{"compound": "GaTi4C2Se", "space_group": "#187", "method": "r²SCAN", "formation energy per atom [eV/atom]": -1.05}
{"compound": "Na2BaSrB2O6", "space_group": "Cm", "system": "-2% biaxial strain in the (100) plane", "method": "PET-OMAD-S (machine-learned potential)", "volume [Å³ per atom]": 12.5}
{"compound": "PtTi3B4", "space_group": "#47", "method": "r²SCAN", "D(E) averaged from about 0.2 eV below to about 0.2 eV above E_F [states/eV per atom]": 0.296}
{"compound": "ZnNi2Co", "space_group": "#123", "method": "PBEsol+SOC", "magnetic moment per atom [μB per atom]": 0.60}
{"compound": "LiSb3O4Cl2", "space_group": "#38", "method": "HSE", "Debye temperature from elastic constants [K]": 297.2}
{"compound": "MnSn6", "space_group": "Cmcm", "system": "at 3 GPa", "method": "r²SCAN", "longest Mn–X distance (X = first-shell neighbor) [Å]": 3.270, "relative volume variation [%]": -5.137}
{"compound": "Ga2ZnIr2Co2Cr", "space_group": "#99", "method": "optB88-vdW", "D(E) averaged from about 0.2 eV below to about 0.2 eV above E_F [states/eV per atom]": 0.557, "spin polarization near the Fermi level [%]": 49.84, "highest spin moment of any atom [Bohr magnetons]": 2.164}
{"compound": "GaZr4B", "space_group": "#124", "method": "AM05", "D(E) averaged from about 0.4 eV below to about 0.4 eV above E_F [states/eV per atom]": 1.100}
{"compound": "Ru4OsCrTa6", "space_group": "#71", "method": "GGA-PBEsol", "D(E) averaged from about 0.4 eV below to about 0.4 eV above E_F [states/eV per atom]": 0.877}
{"compound": "MgWN2", "space_group": "P63/mmc", "method": "GGA-PBEsol", "Debye temperature from elastic constants [K]": 696.8}
{"compound": "Fe3Si4", "space_group": "#12", "system": "nonmagnetic calculation", "method": "BEEF-vdW", "D(E) averaged from about 0.4 eV below to about 0.4 eV above E_F [states/eV per atom]": 0.927, "ΔE relative to the FM-initialized calculation [meV per Fe atom]": 46.10}
{"compound": "Rb2NbCl6", "space_group": "Fm-3m", "system": "on the lattice of Rb2NbBr6", "method": "PBEsol+DMFT", "maximum dynamically screened moment of a d shell in the paramagnetic state [Bohr magnetons]": 0.924, "maximum instantaneous local moment of a d shell [Bohr magnetons]": 1.585}